First-principles data

At the r²SCAN+rVV10 level, hexagonal MoTe2(0001)/cubic BeSe(110), fit 2 shows a work of separation of 0.224 J/m2, a shortest distance across the interface of 3.67 angstrom and an interface dipole of 0.0490 eV.
According to r²SCAN+rVV10, hexagonal TiB2(0001)/cubic Cs2GeF6(111) (remark: this method failed a lab check: work of separation) has a work of separation of 1.72 J/m2.
At the r²SCAN+rVV10 level, Fm-3m Cu(100) on Cmcm Gd3NbO7(010) (remark: this method failed a lab check: work of separation) shows a work of separation of 0.990 J/m2.
According to r²SCAN+rVV10, I-42d MgGeP2(001) on Fm-3m CaTe(100) has a work of separation of 0.518 J/m2, a shortest distance across the interface of 2.54 angstrom and an interface dipole of 1.16 eV.